NH3 on (2×1) Si0.5Ge0.5(100) with the dimer dangling bonds saturated by chlorine, one Cl per dimer atom, coverage 0.82 per nm², intact; RPA+rSE@PBEsol//r2SCAN+rVV10 (remark: not checked against measurements; one random arrangement of the alloy); E_ads (negative for stable adsorption) -0.50 eV
Mo(CO)6/a-SiO2 (4.1 F nm⁻²), coverage 0.69 per nm², intact; r2SCAN+rVV10 (remark: not checked against measurements; one small patch, and a learned potential made the glass; the surface is metastable, as it has a lower form); E_ads (negative for stable adsorption) -0.66 eV
acetic acid adsorbed on Si(100)-(2×1), with one Cl on each dimer atom, coverage 0.85 per nm², intact; RPBE-D3//r2SCAN+rVV10 (remark: not checked against measurements); E_ads (negative for stable adsorption) -0.09 eV
HexSH adsorbed on TiN(111), with a full layer of O in the places of the next N, coverage 0.68 per nm², intact; rev-vdW-DF2 (remark: not checked against measurements; an idealized termination); E_ads (negative for stable adsorption) -0.64 eV
hexafluorobutadiene adsorbed on bare α-Al2O3(0001), coverage 0.73 per nm², intact; r2SCAN+rVV10 (remark: not checked against measurements); E_ads (negative for stable adsorption) -1.46 eV
SiI3CH2CHCH2 adsorbed on the Co/Si termination of CoSi(100); r2SCAN+rVV10//rev-vdW-DF2 (remark: the same calculation in rev-vdW-DF2 missed its lab check; the slab's lower magnetic state isn't used); adsorption energy (negative values indicate binding) -2.66 eV; formation energy referenced to gas-phase CH4, SiH4, HI and H2 -1.58 eV
SiF4/β-Si3N4(0001) with 6.0 OH and 6.0 NH per nm², coverage 0.67 per nm², intact; HSE06-D3//r2SCAN+rVV10 (remark: not checked against measurements; the surface is metastable, as it has a lower form); E_ads (negative for stable adsorption) -0.34 eV
CH3CCC(CH3)O/RuAl(100) (Al-terminated); rev-vdW-DF2 (remark: this method missed its lab check); adsorption energy (negative values indicate binding) -2.94 eV; formation energy w.r.t. CH4(g) + H2O(g) + H2(g) 4.52 eV
SiMe3(NEt2) adsorbed on Co(0001), with a full layer of H in fcc hollows, coverage 1.19 per nm², intact; vdW-DF2 (remark: not checked against measurements); E_ads (negative for stable adsorption) -0.61 eV
Cl adatom on Ir(111) precovered with 7.8 CO per nm², 1.03 nm² cell; RPBE//rev-vdW-DF2 (remark: the same calculation in rev-vdW-DF2 missed its lab check on clean surfaces; the layer rearranges into a higher form than its reference, and a lower one may exist); adsorption energy (negative values indicate binding) -2.01 eV; E_ads − E_ads(clean surface), positive if weaker 0.56 eV
atomic O adsorbed on bare anatase TiO2(101), coverage 0.86 per nm²; r2SCAN+rVV10 (remark: not checked against measurements); E_ads (negative for stable adsorption) -2.15 eV; adsorption energy using one-half the total energy of free O2 as the zero 0.68 eV
NH3 adsorbed on Si-terminated TiSi(210) (axes b < c < a); RPBE//rev-vdW-DF2 (remark: the same calculation in rev-vdW-DF2 missed its lab check); adsorption energy (negative values indicate binding) -0.77 eV
CHD* on Ru(0001), chd: 1,3-cyclohexadiene; r2SCAN+rVV10//rev-vdW-DF2 (remark: the same calculation in rev-vdW-DF2 missed its lab check); adsorption energy (negative values indicate binding) -2.89 eV; formation energy (reference species: CH4(g), H2(g)) 4.51 eV
SiI3OCH(CH2N(CH3)2)(CH3) adsorbed on Si-terminated NiSi2(111); r2SCAN+rVV10//rev-vdW-DF2 (remark: the same calculation in rev-vdW-DF2 missed its lab check); adsorption energy (negative values indicate binding) -1.48 eV; formation energy (against CH4(g), NH3(g), H2O(g), SiH4(g), HI(g) and H2(g)) 0.59 eV
HCl on bare alpha-MoO3(010), coverage 0.77 per nm², intact; HSE06-D3//r2SCAN+rVV10 (remark: not checked against measurements); E_ads (negative for stable adsorption) -0.19 eV
neopentane adsorbed on bare Cu(111), coverage 1.14 per nm², intact; rev-vdW-DF2 (remark: the same calculation in r2SCAN+rVV10 missed its lab check); E_ads (negative for stable adsorption) -0.34 eV
adsorbed NF3 on a fluorinated monoclinic HfO2 (-111) surface carrying 18.3 F atoms per nm², coverage 0.76 per nm², intact; r2SCAN+rVV10 (remark: not checked against measurements; the surface is metastable, as it has a lower form); E_ads (negative for stable adsorption) -0.34 eV
H2S adsorbed on bare hexagonal La2O3(0001), coverage 0.83 per nm², intact; r2SCAN+rVV10 (remark: not checked against measurements; at best metastable, as a reacted form is lower in r2SCAN+rVV10); E_ads (negative for stable adsorption) -0.45 eV
AlMe3 adsorbed on GaN(0001), with OH on three in four of the top Ga atoms and H2O on the rest, coverage 0.95 per nm², intact; ωB97M-V//r2SCAN+rVV10 (remark: not checked against measurements; the slab has an unscreened polarization field; counts from the monomer, though the vapour can be largely dimers; the surface is metastable, as it has a lower form; at best metastable, as a reacted form is lower in r2SCAN+rVV10); E_ads (negative for stable adsorption) -1.27 eV
MoO2Cl2 on clean GaAs(110), coverage 0.74 per nm², intact; rev-vdW-DF2//r2SCAN+rVV10 (remark: the same calculation in r2SCAN+rVV10 missed its lab check); E_ads (negative for stable adsorption) -1.21 eV
WF6 adsorbed on bare Rh(111), coverage 1.01 per nm², intact; rev-vdW-DF2 (remark: the same calculation in r2SCAN+rVV10 missed its lab check); E_ads (negative for stable adsorption) -0.13 eV
RuCp2 adsorbed on bare Ge(100), with buckled dimers (p(2×2)), coverage 0.78 per nm², intact; RPA+rSE@PBEsol//r2SCAN+rVV10 (remark: not checked against measurements; partly dissociated, with a bond stretched by over 18%); E_ads (negative for stable adsorption) -1.22 eV
CH3I adsorbed on Al/Rh-terminated RhAl(110); rev-vdW-DF2 (remark: this method missed its lab check); adsorption energy (negative values indicate binding) -0.92 eV; formation energy w.r.t. CH4(g) + HI(g) + H2(g) -0.26 eV
CpH adsorbed on Mo(321); optB88-vdW//rev-vdW-DF2 (remark: the same calculation in rev-vdW-DF2 missed its lab check); adsorption energy (negative values indicate binding) -2.48 eV; formation energy (reference species: CH4(g), H2(g)) 3.50 eV